DFT results

formula  case  method  remark  ¹¹⁵In quadrupolar coupling constant C_Q [MHz]
amorphous InGaZnO4 of low density (5.24 g/cm³)  In atom (bonded to 6 O at 2.09 to 2.28 Å), defect-free, quenched sample 6  LAK on r2SCAN geometries  such values missed their lab check, which had only other elements; a learned potential made the glass  -192